DFT results

* TiV$_3$C$_2$ in P3m1, No. 156, on the lattice of TiTa3C2: WC net magnetic moment μ 0.1 Bohr magnetons per atom